Calculated properties

gas-phase dissociative electron attachment e⁻ + InMe2(NiPr2) → InMe2⁻ + NiPr2
functional: ωB97M-V//ωB97X-D3(BJ)
remark: not checked against measurements
thermochemical threshold energy at 0 K: 1.46 eV